rev-vdW-DF2 predicts that the reaction cyclo[C(C(CH3)2)CH(O)CHC(CH2)CHCH]* + O* → cyclo[C(C(CH2)(CH3))CH(O)CHC(CH2)CHCH]* + OH* on Ru(0001) has a C-H bond length in the transition state (breaking bond) of 1.49 Å, a H-O separation at the saddle point for the nascent bond of 1.34 Å, a magnitude of the TS imaginary frequency with the slab atoms held fixed of 1473 cm^-1, a total net Bader charge of the adsorbed species in the TS geometry of -1.69 e and a zero-point energy correction to the forward activation energy of -0.18 eV.